DFT results

Q: What does r²SCAN+rVV10 give for a surface Ru atom (bonded to H, 6 Al and 4 Ru, and to C of the adsorbate; 0.1 Å above the adsorbate-free surface's top heavy atom) beside reacted ZnEt2 (split into C2H5Zn (on Ru) and C2H5 (on Ru)) on clean (110) surface of RuAl (at a coverage of 1.00/nm²) (remark: other products may be lower)?
A: The interatomic distance between bonded Ru and H atoms is 1.91 angstrom, the shortest Ru-Al bond distance is 2.53 angstrom, the maximum bond distance r_max(Ru–Al) is 2.65 angstrom, the shortest Ru–Ru bond is 2.89 angstrom, the maximum Ru–Ru bond length is 3.04 angstrom and the surface–adsorbate Ru–C bond length is 2.30 angstrom.

Q: What does DFT-LDA give for w-AlN:Er with Er at 41.7% of cation sites (no applied stress, one SQS realization with cell contents Al28Er20N48) (remark: the same calculation in r2SCAN+rVV10 missed its lab check)?
A: The ε∞,⊥ is 5.77 and the electronic dielectric constant along [0001] is 5.92.

Q: What does LAK on r²SCAN geometries give for an O atom (bonded to 4 In; 1.66 Å from the defect) at interstitial H (charge +1; as a hydroxyl; nearest metals Zn at 2.4 Å, In at 2.5 Å, Zn at 2.6 Å, In at 2.6 Å and In at 2.7 Å) in amorphous indium-zinc oxide (1:1 In:Zn) (remark: such values missed their lab check; a learned potential made the glass; the sign means little, as η is near 1)?
A: The ¹⁷O quadrupole coupling constant (C_Q) is 1.23 MHz.

Task: estimate the optB88-vdW//rev-vdW-DF2 result for NiSi(111) (Ni/Si termination) with a cyclopentadienyl adlayer (periodic surface cell of 1.54 square nanometres) (remark: not checked against measurements; the surface itself rearranges).
Answer: integral formation energy per adsorbate at 3.9 nm⁻², CH4(g)/H2(g) references 4.98 eV

Task: estimate the harmonic transition-state theory on r²SCAN+rVV10//rev-vdW-DF2 result for the reaction Ru(acac)3* → Ru(CH3C(O)CHC(CH2)O)(acac)2* + H* on Ru(0001) precovered with 12.6 Si per nm² (1.59 nm² cell, acac: acetylacetonate) (remark: the same calculation in rev-vdW-DF2 missed its lab check on clean surfaces' barriers; the layer has a lower arrangement that the search missed; the barrier may be far too high, as the path may not begin at the reactant's lowest pose; the surface itself rearranges; the layer rearranges into a lower form than its reference; the search may have missed a lower arrangement of the layer; only an estimate, as no saddle converged; may be too fast, as any rise to the separated fragments isn't counted).
Answer: log10 of the reactive sticking coefficient at 300 °C -0.2

Task: estimate the r²SCAN+rVV10 result for iPrOH adsorbed on β-Si3N4(0001) with 6.0 F and 6.0 NH per nm² (coverage 0.67 per nm², intact).
Answer: minimum H-bond length, adsorbate O-H···F (H···acceptor distance) 1.84 angstrom and largest C-O bond length change upon adsorption 0.012 angstrom

Q: What does rev-vdW-DF2 give for the reaction CF2O* → CF2* + O* on Mo(110) (remark: not checked against measurements)?
A: The reaction energy with each species adsorbed separately is -1.02 eV.

Task: estimate the LAK + Landauer transport result for H in the Σ = 5 (310) symmetric tilt boundary of fcc Cu, tilt axis [001] (interstitial impurity, 1.24 impurity atoms per nm²) (remark: the same calculation in r2SCAN missed its lab check on pure metals' clean boundaries; may not be converged).
Answer: additional specific resistance due to the solute 0.021 fΩ m², areal resistance 0.178 fΩ m², mean probability of electron backscattering at the interface 16.9 % and area-normalized Landauer conductance 0.9485 ×10¹⁵ S/m²

Task: estimate the scalar-relativistic r²SCAN result for an isolated pair of neutral Zr and Ba atoms (lowest electronic state found, classical scattering by the repulsive part of the potential, Zr striking Ba at rest, by laboratory energy) (remark: not checked against measurements).
Answer: Sn at 166 eV 459 eV Å², Sn at 499 eV 863 eV Å², Sn at 1664 eV 1550 eV Å² and Sn at 4993 eV 2480 eV Å²

Task: estimate the HSE06 hybrid DFT result for hydrogen interstitial (H_i) in a-In-Ga-Zn-O with In:Ga:Zn = 2:1:2 (average over sites) (remark: a learned potential made the glass; probably too shallow; leaves out levels buried in the valence band, so may be too shallow).
Answer: occupied KS level of H measured from the conduction-band minimum, q = -1 -1.81 eV

Q: What does PBEsol ΔSCF on r²SCAN+rVV10 geometries give for a surface Al atom (bonded to 3 O, and to I of the adsorbate; 0.3 Å above the adsorbate-free surface's top heavy atom) beside intact adsorbed SiH2I2 on Al2O3(0001) (α phase, clean surface) (at a coverage of 0.73/nm²) (remark: its lab check passed, but had no case like this; at best metastable, as a reacted form is lower)?
A: The Al 2p3/2 CLS relative to the substrate component is 0.21 eV.

Q: What does rev-vdW-DF2 give for O absorbed interstitially just under the (111) surface of Rh (6 O adatoms per cell (10.6 nm⁻²), the most weakly bound one moved to its preferred site between 2.15 and 4.3 Å deep while the rest remain adsorbed)?
A: The vibrational wavenumber of O in the frozen host (lowest of its three modes) is 560 cm^-1, the frequency ν of the second stiffest of the three localized O modes with the host held fixed is 562 cm^-1 and the ν_max(O) (highest of 3 modes, fixed host) is 602 cm^-1.

Q: What does r2SCAN meta-GGA give for H substituting for N in c-BN (q = -2, H displaced from the lattice site on relaxation, similar to a vacancy–interstitial complex)?
A: The smallest eigenvalue of the on-site force-constant matrix of H is 3.7 eV/Å², the H self-force constant in the principal direction of intermediate stiffness is 6.7 eV/Å² and the largest eigenvalue of the on-site force-constant matrix of H is 31.3 eV/Å².

Task: estimate the r2SCAN meta-GGA result for amorphous Ru50Ta50 with one added In atom (inserted into the largest voids, then relaxed, average over sites) (remark: a learned potential made the glass).
Answer: Bader charge of In at rest 0.01 e, volume enclosed by the zero-flux surfaces around In at its equilibrium site 16.9 Å^3, magnetic moment on In at its relaxed site 0.0 Bohr magnetons and nearest-neighbor distance of In in the relaxed structure 2.66 angstrom

Q: What does RPBE on r²SCAN geometries give for Ir on Cu's site in CuAl2 (space group I4/mcm) (rich limits set by the pure elements or spontaneous vacancies, ignoring other compounds) (remark: not checked against measurements)?
A: The solution energy of Ir under Cu-rich conditions, relative to bulk Ir is -1.55 eV and the solution energy of Ir under Al-rich conditions, relative to bulk Ir is -2.01 eV.

Q: What does r2SCAN meta-GGA give for C substituting for Si in low quartz (SiO2) (charge 0, C2 symmetry, local vibrational mode: the 3rd highest of 6, in a phonon gap) (remark: its lab check passed, but had no case like this)?
A: The harmonic vibrational wavenumber is 980 cm^-1 and the harmonic vibrational wavenumber after ¹²C → ¹³C isotopic substitution of the defect's C is 962 cm^-1.

Task: estimate the one-shot HSE06 on r²SCAN+rVV10 orbitals and geometries result for anatase TiO2 (110) (bulk I41/amd, free-standing slab, 12 cation layers) (unpassivated) (remark: not checked against measurements; the k-mesh can miss a band edge).
Answer: VBM depth below the mean vacuum level of the two faces 7.97 eV

Q: What does harmonic transition-state theory on rev-vdW-DF2 give for the reaction SiBr2CH3* → CH3* + SiBr2* on Si/Ti-terminated C54-TiSi2(131) (axes a < b < c) (remark: this method missed its lab check on barriers; only an estimate, as no saddle converged; a reactant or product has no intact minimum)?
A: The log10 kf(200 °C) in s⁻¹ is -2.0, the log10 kf(300 °C) in s⁻¹ is 0.7 and the log10 kf(400 °C) in s⁻¹ is 2.6.

Q: What does HSE06 on r²SCAN geometries give for a Zn atom (neighbours O at 1.96, 1.97, 2.01 and 2.16 Å; nearest metal Zn at 2.86 Å; 5.07 Å from the defect) at an O vacancy holding two H (charge +1; as one H on metal and a hydroxyl; the missing O was bonded to 3 Ga; nearest metals Ga at 1.8 Å, Ga at 1.9 Å, Ga at 2.3 Å, Zn at 2.8 Å and Ga at 3.0 Å) in amorphous gallium-zinc oxide (5:1 Ga:Zn) (remark: not checked against measurements; a learned potential made the glass; the isotropic part lacks core polarization; this form is never the stable one in HSE06)?
A: The isotropic HFCC of ⁶⁷Zn is 15.9 MHz, the smallest-magnitude ⁶⁷Zn A-tensor principal component is 15.3 MHz, the ⁶⁷Zn hyperfine principal value (intermediate in magnitude) is 15.5 MHz and the largest-magnitude principal value of the ⁶⁷Zn hyperfine tensor is 17.0 MHz.

Q: What does r²SCAN+rVV10//rev-vdW-DF2 give for the reaction CH2CH* → CH2C* + H* on Pt(111) (remark: not checked against measurements)?
A: The reaction energy with each species adsorbed separately is -0.42 eV.

Task: estimate the r²SCAN+rVV10 result for Ge(111), with one H on each top Ge atom, after replacing 7.2 H per nm² by I (1.25 nm² cell).
Answer: Bader charge state (average net charge) of newly added I attached to 1 Ge -0.28 e and mean I-Ge bond length for added I bonded to 1 Ge 2.518 angstrom

Task: estimate the PBEsol ΔSCF on r²SCAN+rVV10 geometries result for a surface Si atom (bonded to O and 2 Si, and to O of the adsorbate; 1.4 Å below the adsorbate-free surface's top heavy atom) beside reacted benzaldehyde (inserted into a surface Si-Si bond) on dimerized Si(100) (2×1) fully covered by OH/H pairs, one per dimer, with the OH groups in line along one side of the row (at a coverage of 0.85/nm²) (remark: its lab check passed, but had no case like this; other products may be lower).
Answer: Si 2p3/2 binding energy (referenced to the vacuum level of the adsorbate-free surface, calibrated to one measured line) 105.18 eV and Si 2p3/2 CLS relative to the substrate component 1.47 eV

Q: What does transition-state theory on optB88-vdW//r²SCAN+rVV10 (no better than guessing on published processes) give for the initial uptake of tricarbonyl(trimethylenemethane)ruthenium after the inhibitor trimethoxy(propyl)silane (100 Pa; a layer with a one-molecule gap in each cell wherever it stays) on TiN(111) with a full O layer on the sites of the next N layer and one third of the O terminated by H, versus amorphous SiO2 (4.1 OH/nm²) (precursor pressure of 10 Pa) (remark: r2SCAN+rVV10 missed its lab check on sticking probabilities; first steps on ideal surfaces, not a film's selectivity; one patch of a glass that a learned potential made; the limits are for a further step that takes 1 s or no time; the reference surface relaxed to a lower form; the slab has a lower form; this approach missed its lab check on selectivity; uptake on oxidised TiN is rough)?
A: The lower bound on log₁₀(r_TiN,ox/r_SiO2) for oxidized TiN at 150 °C is -3.4, the lower bound on log₁₀(r_TiN,ox/r_SiO2) for oxidized TiN at 250 °C is -0.4, the lower bound on log₁₀(r_TiN,ox/r_SiO2) for oxidized TiN at 350 °C is -2.3, the log10 of the oxidized-TiN/SiO2 uptake rate ratio, upper limit, at 150 °C is 4.6, the log10 of the oxidized-TiN/SiO2 uptake rate ratio, upper limit, at 250 °C is 13.6 and the log10 of the oxidized-TiN/SiO2 uptake rate ratio, upper limit, at 350 °C is 12.2.

Q: What does transition-state theory on rev-vdW-DF2//r²SCAN+rVV10 give for the ligand transfer O* + BBr3 → O-BBr2* + Br*, which hands Br to a top Mo atom (originally bonded to 6 O) on unmodified α-MoO3(010) surface (in-plane supercell area: 1.29 nm2) (remark: not checked against measurements; a higher saddle may lie on the way; its electronic state is in doubt; the saddle covers only a later part of the step; the slab may be too thin)?
A: The log10 k (k in s⁻¹) at 150 °C, starting from the adsorbed state is 6.3, the log10 k (k in s⁻¹) at 250 °C, starting from the adsorbed state is 7.5 and the log10 k (k in s⁻¹) at 350 °C, starting from the adsorbed state is 8.3.

Task: estimate the RPBE//r²SCAN+rVV10 result for H2O adsorbed on a full inhibitor layer of 3-hexyne (bound by hexyne → C6H9* + ½ H2; 3.4 per nm²) on clean tungsten (110) surface (1.48 nm² periodic slab model) (remark: r2SCAN+rVV10 missed its lab check on layers' densities and losses).
Answer: non-dissociative adsorption energy (negative if bound) 0.53 eV

Task: estimate the DFT-LDA result for monoclinic (P21/c) Hf0.5Zr0.5O2 with Al on 12.5% of the cation sites and W on 6.25% of the cation sites (stress-free, one quasi-random Hf13Zr13Al4W2O64 cell) (remark: not checked against measurements).
Answer: one third of the trace of the optical dielectric tensor 5.12

Task: estimate the r²SCAN+rVV10 result for the reaction Ga (second layer) + Ge (top layer) → Ga (top layer) + Ge (second layer) (direct exchange between the top two layers; the two bonded atoms swap places directly, with no adatom or vacancy to help) on 2×1 reconstruction of the clean Ge(001) surface (2.56 nm² simulation cell) (remark: not checked against measurements).
Answer: reaction barrier 1.17 eV, reverse barrier 1.43 eV and max(Ej − Ei) over all states i and later states j of the reaction path 1.17 eV

Q: What does r²SCAN+rVV10//rev-vdW-DF2 give for MoCp adsorbed on Si-terminated Mo3Si(110) (remark: the same calculation in rev-vdW-DF2 missed its lab check)?
A: The formation energy (reference species: Mo(s), CH4(g), H2(g)) is 4.88 eV.

Task: estimate the r²SCAN+rVV10 result for AlCl3 adsorbed on fluorinated bixbyite Y2O3(111), with 9.3 F per nm² (coverage 0.52 per nm², intact) (remark: one of several forms of this termination).
Answer: shortest interfacial Cl-Y bond, adsorbate Cl to substrate Y 2.90 angstrom, shortest interfacial Al-O bond, adsorbate Al to substrate O 1.75 angstrom and largest Al-Cl bond length change upon adsorption 0.110 angstrom

Q: What does r²SCAN on r²SCAN+rVV10 geometries give for a free-standing (110) slab of polar orthorhombic (Pca21) HfO2 with 8 cation layers (polar c axis, 1 O adsorbed as peroxide per 36 Å² cell on each surface) (remark: not checked against measurements)?
A: The surface energy per unit area (mean of both faces, relative to the crystal and free O2 at 0 K) is 1.8 J m⁻², the E_rel w.r.t. monoclinic P21/c bulk and O2(g) at 0 K is 586.1 meV per cation, the E_rel of the parent crystal (reference: bulk monoclinic P21/c) is 61.7 meV per cation, the energy to add oxygen from O2 to the adsorbate-free film as peroxide, per added atom (negative if downhill) is 0.045 eV and the abs(E_vac(top face) − E_vac(bottom face)) is 1.84 eV.

Q: What does r²SCAN+rVV10 give for benzaldehyde adsorbed on amorphous Si2N2O with 1.7 NH2, 3.4 OH and 3.4 NH per nm² (coverage 0.85 per nm², intact) (remark: one small patch, and a learned potential made the glass; the surface is metastable, as it has a lower form)?
A: The Bader charge on the adsorbate (net, positive for electron loss) is 0.03 e and the E_vac(after adsorption) − E_vac(before adsorption) is -0.43 eV.

Q: What does HSE06 on r²SCAN geometries give for an In atom (bonded to 5 O; to 6 O without the defect; 3.92 Å from the defect) at an O vacancy (charge +2; the missing O was bonded to 1 In and 2 Ga; nearest metals In at 2.1 Å, Ga at 2.2 Å, Ga at 2.3 Å, Ga at 2.7 Å and Ga at 3.2 Å) in amorphous indium-gallium oxide (1:1 In:Ga) (remark: such values missed their lab check, which had only other elements; a learned potential made the glass; includes a lasting rearrangement of the glass)?
A: The indium-115 quadrupolar coupling C_Q is -224 MHz.